Computed values

BiPd intermetallic (Cmc2_1, orthorhombic) ([100] axis strained uniaxially by +1%) was studied in SevenNet-0 (machine-learned potential), where its ΔE vs. the undeformed cell equals 0.199 meV per atom and its uniaxial stress σ (positive in tension) equals 0.275 GPa.

Ba2TiSnO6 (Amm2) (+2.4% uniaxial strain along [001]) was studied in DFT (PBEsol), where its ΔE vs. the undeformed cell equals 4.215 meV per atom and its uniaxial stress σ (positive in tension) equals 4.288 GPa.

lead cadmium selenide (Pb3CdSe4) (C2/m, monoclinic) (+3% isotropic strain within the (100) plane) was studied in GFN1-xTB (tight binding), where its ΔE vs. the undeformed cell equals 10.51 meV per atom and its direction-averaged in-plane stress σ_ip (positive for tension) equals 2.170 GPa.

Co2Ag (I4/mmm) (-3.6% biaxial strain in the (001) plane, other dimensions held) was studied in EAM (force field), where its ΔE vs. the undeformed cell equals 37.11 meV per atom and its direction-averaged in-plane stress σ_ip (positive for tension) equals -13.34 GPa.

Within MACE-MPA-0 (machine-learned potential), cadmium mercury fluoride (Cd2HgF6) (P-3m1, trigonal) (+3% biaxial (0001) strain at constant perpendicular cell length) is found to have a ΔE vs. the undeformed cell of 13.66 meV per atom and a direction-averaged in-plane stress σ_ip (positive for tension) of 4.698 GPa.

cadmium mercury telluride (CdHg5Te6) (P31m, trigonal) (+0.75% [1-100]/[0001] shear strain) was studied in Stillinger-Weber (force field) (remark: doubtful: the cell may not be fully relaxed), where its ΔE vs. the undeformed cell equals 0.087 meV per atom.

w-InN (+3% isotropic strain within the (0001) plane) was studied in DFT (PBE), where its ΔE vs. the undeformed cell equals 19.53 meV per atom and its direction-averaged in-plane stress σ_ip (positive for tension) equals 6.377 GPa.

hexagonal Ni3N (+2% isotropic strain within the (0001) plane) was studied in PET-OMat-S (machine-learned potential), where its ΔE vs. the undeformed cell equals 5.603 meV per atom and its direction-averaged in-plane stress σ_ip (positive for tension) equals 4.451 GPa.

Within PET-MAD-S 1.6 (machine-learned potential), scandium titanium nitride (ScTiN2) (Pmmn, orthorhombic) ([010] axis strained uniaxially by +2%) is found to have a ΔE vs. the undeformed cell of 5.337 meV per atom and a uniaxial stress σ (positive in tension) of 8.171 GPa.

YSeH (P-6m2, hexagonal) ([11-20] axis strained uniaxially by -2.4%) was studied in DFT (PBEsol), where its ΔE vs. the undeformed cell equals 5.326 meV per atom and its uniaxial stress σ (positive in tension) equals -4.235 GPa.

GaAlNP (P3m1) (+1% biaxial strain in the (0001) plane) was studied in DFT (r2SCAN), where its ΔE vs. the undeformed cell equals 2.497 meV per atom and its direction-averaged in-plane stress σ_ip (positive for tension) equals 2.687 GPa.

Within PET-OMat-S (machine-learned potential), tungsten molybdenum oxide (W3MoO12) (P4mm, tetragonal) (+1.6% biaxial (001) strain at constant perpendicular cell length) is found to have a ΔE vs. the undeformed cell of 11.79 meV per atom and a direction-averaged in-plane stress σ_ip (positive for tension) of 7.995 GPa.

Within GFN1-xTB (tight binding), indium gallium aluminum phosphide (InGaAl2P4) (Pm, monoclinic) (+2.25% [001]/[100] shear strain) is found to have a ΔE vs. the undeformed cell of 1.007 meV per atom and a stress in shear of 0.630 GPa.

Within MACE-MPA-0+D3(BJ) (machine-learned potential), Hf3ZrO8 (Amm2) (+1.6% biaxial strain in the (001) plane, other dimensions held) is found to have a ΔE vs. the undeformed cell of 10.48 meV per atom and a direction-averaged in-plane stress σ_ip (positive for tension) of 9.027 GPa.

Within DFT (LDA), indium aluminum oxide (InAlO3) (R3m, rhombohedral) (+1.6% axial strain along [0001] at fixed cross-section) is found to have a ΔE vs. the undeformed cell of 2.912 meV per atom and a uniaxial stress σ (positive in tension) of 5.393 GPa.

Within CHGNet 0.3.0 (machine-learned potential), Zr3WGe3Si5 (P2) (+2.25% shear strain between [010] and [100]) is found to have a ΔE vs. the undeformed cell of -6.891 meV per atom and a stress in shear of -0.253 GPa.

sinoite (Si2N2O) ([001] axis strained uniaxially by +1%) was studied in PET-OMat-S+D3(BJ) (machine-learned potential), where its ΔE vs. the undeformed cell equals 1.069 meV per atom and its uniaxial stress σ (positive in tension) equals 2.905 GPa.

Within CHGNet 0.3.0 (machine-learned potential), Heusler SnFe2Ti (Fm-3m, cubic) (+1% biaxial (001) strain at constant perpendicular cell length) is found to have a ΔE vs. the undeformed cell of 1.959 meV per atom and a direction-averaged in-plane stress σ_ip (positive for tension) of 2.065 GPa.

gamma-Si3N4 (Fd-3m, cubic) (+1.8% [001]/[110] shear strain) was studied in AM05, where its ΔE vs. the undeformed cell equals 2.818 meV per atom and its stress in shear equals 6.031 GPa.

Within PBE+D3(BJ), Bi2Sb2Se3Te3 (R3m, rhombohedral) ([11-20] axis strained uniaxially by +1%) is found to have a ΔE vs. the undeformed cell of 0.525 meV per atom and a uniaxial stress σ (positive in tension) of 0.574 GPa.

h-BN (P63/mmc) (+1.5% biaxial strain in the (0001) plane, other dimensions held) was studied in GFN1-xTB (tight binding), where its ΔE vs. the undeformed cell equals 13.37 meV per atom and its direction-averaged in-plane stress σ_ip (positive for tension) equals 14.97 GPa.

Within DFT (PBEsol), GaIn3PSb3 (Pmm2, orthorhombic) (+1.5% isotropic strain within the (001) plane) is found to have a ΔE vs. the undeformed cell of 2.927 meV per atom and a direction-averaged in-plane stress σ_ip (positive for tension) of 0.989 GPa.

tungsten molybdenum sulfide (WMoS4) (P-6m2, hexagonal) (+3.6% axial strain along [0001] at fixed cross-section) was studied in optB88-vdW, where its ΔE vs. the undeformed cell equals 3.129 meV per atom and its uniaxial stress σ (positive in tension) equals 1.334 GPa.

GaIn4As2Sb3 (R3m, rhombohedral) (+3% biaxial (001) strain at constant perpendicular cell length) was studied in DFT (PBE), where its ΔE vs. the undeformed cell equals 15.98 meV per atom and its direction-averaged in-plane stress σ_ip (positive for tension) equals 2.480 GPa.